Calculated properties

Formula & Symmetry & Theory & Average volume per atom [A^3/atom] \\
\hline
KGaAl2I8 & P-3 & r²SCAN+rVV10 & 41.5 \\